r²SCAN+SOC run on calcium ruthenium trioxide (space group R3̄) finished: magnetic anisotropy constant = -11.0 MJ/m³, magnetic anisotropy energy = -4.3 meV per magnetic atom